DFT results

According to PBE, neutral Lu on the Rh site in hexagonal B4 La1 Lu1 Rh6 (P6/mmm, no. 191) (36-atom supercell, elemental reference states) has a defect formation enthalpy ΔH_f of 1.61 eV.
According to LDA, neutral S on the Cu site in rhombohedral Cr1 Cu1 S2 (R3m, no. 160) (28-atom supercell, elemental reference states) (remark: doubtful: it includes the strain energy of another functional's geometry) has a defect formation enthalpy ΔH_f of 1.26 eV.